A surface Ge atom (bonded to 3 Ge, and to N of the adsorbate; 0.6 Å below the adsorbate-free surface's top heavy atom) beside intact adsorbed benzotriazole on bare Ge(100) p(2×2) surface with tilted dimers (surface coverage 0.78 nm⁻²) was studied in PBEsol ΔSCF on r2SCAN+rVV10 geometries (remark: its lab check passed, but had no case like this; a 3p hole stands in for the 3d one), where its Ge 3d5/2 core-level binding energy (CLBE, from the surface's pre-adsorption vacuum level, aligned to one measured peak) equals 34.19 eV and its Ge 3d5/2 core-level shift with respect to the substrate line equals 0.36 eV.